Simulation summary

| Formula | System | Method | Remark | Result |
|---|---|---|---|---|
| α-cristobalite SiO$_2$(101) surface with 4.9 single silanol groups per nm² | band of the antisymmetric C-H stretch of CH3 bonded to N (the higher in wavenumber of 2 such; 2 modes per cell) at the reacting site after the step O-H* + SiMe2(NMe2)2 → O-SiMe2(NMe2)* + HNMe2, cell covering 1.6 square nanometres | rev-vdW-DF2 | the product may have lower forms | avg. bond length (stretching bonds) 1.100 Å |
| Si(001)-(2×1):H surface (termination intact outside the sites involved) | band of the antisymmetric Si-H stretch of SiH2 bonded to Cl and Si (one mode per cell) at the reacting site after the step SiH2Cl2(g) → SiH2Cl* + Cl* (at the two atoms of one dimer (bare Si and bare Si)), cell covering 2.4 square nanometres | PBEsol | the product may have lower forms | avg. bond length (stretching bonds) 1.498 Å |
| otherwise H-covered Ge(110) | band of the Ge-Si stretch of SiH2 bonded to C and Ge (one mode per cell) at the reacting site after the step SiH3CH3(g) → SiH2CH3* + H* (at two bonded surface atoms (bare Ge and bare Ge)), 1.4 nm² cell | r²SCAN+rVV10 | the product may have lower forms | avg. bond length (stretching bonds) 2.393 Å; Cartesian interatomic force constant along the bond 8.0 eV/Å² |
| hydroxylated (0001) surface of α-Al$_2$O$_3$ at a bridging OH coverage of 15.3 nm⁻² | band of the O-H stretch of weakly hydrogen-bonded OH bonded to two Al (mixed with the O-H stretch of hydrogen-bonded OH bonded to two Al; one mode per cell) at the reacting site after the step O-H* + SiMe3Cl → O-SiMe3* + HCl, cell covering 1.4 square nanometres | PBEsol | the product may have lower forms | avg. bond length (stretching bonds) 0.970 Å |
| β-Si$_3$N$_4$(0001) (NH$_2$: 6.0 nm⁻², NH: 6.0 nm⁻²) | band of the Si-N stretch of NH2 bonded to Si (mixed with the bend of CH bonded to two C and Hf; motion of the slab's own bonds; one mode per cell) at the reacting site after the step N-H* + Hf(MeCp)2Me(OMe) → N-Hf(MeCp)2(OMe)* + CH4, cell covering 1.5 square nanometres | rev-vdW-DF2 | the product may have lower forms | avg. bond length (stretching bonds) 1.743 Å |
| (0001) face of 4H-SiC with each surface silicon capped by a single OH group | band of the Si-O stretch of OH bonded to Si (mixed with the motion of the slab's own bonds; the lower in wavenumber of 2 such; 11 modes per cell), cell covering 1.0 square nanometres | rev-vdW-DF2 | an idealized termination | avg. bond length (stretching bonds) 1.670 Å |
| clean Mo(110) | band of the Ti-Cl stretch of Cl bonded to Mo and Ti (one mode per cell) at the reacting site after the step TiCl4 → TiCl3* + Cl*, cell covering 1.1 square nanometres | rev-vdW-DF2 | the product may have lower forms | avg. bond length (stretching bonds) 2.326 Å |
| clean AlAs(110) | band of the symmetric C-H stretch of CH3 bonded to C (3 modes per cell) at the reacting site after the step AsH2C(CH3)3(g) → AsHC(CH3)3* + H* (at two bonded surface atoms (bare Al and bare As)), cell covering 1.4 square nanometres | r²SCAN+rVV10 | the product may have lower forms | avg. bond length (stretching bonds) 1.097 Å; Cartesian interatomic force constant along the bond 28.8 eV/Å² |
| hydroxyl-covered monoclinic ZrO$_2$($\bar{1}$11) with 4.5 bridged OH groups per nm² | band of the Si-O stretch of O bonded to Si and two Zr (mixed with the skeletal bend at Si bonded to three C and O; one mode per cell) at the reacting site after the step O-H* + SiMe3(NMe2) → O-SiMe3* + HNMe2, cell covering 1.3 square nanometres | rev-vdW-DF2 | the product may have lower forms | avg. bond length (stretching bonds) 1.673 Å |